First-principles data

TiVAl4 (space group I41md) by DFT (r2SCAN) → density 3.81 g/cm³, cohesive energy 4.31 eV/atom, states at Fermi level 0.56 per eV per atom
monoclinic Ca2SnS4 (space group P21/m, No. 11) by DFT (r2SCAN) → density 3.32 g/cm³, energy above competing phases 242 meV/atom, cohesive energy 4.12 eV/atom; vs measured: Ca2SnS4 (orthorhombic, Pnma): density = 2.9256 g/cm³ (calculated from X-ray cell)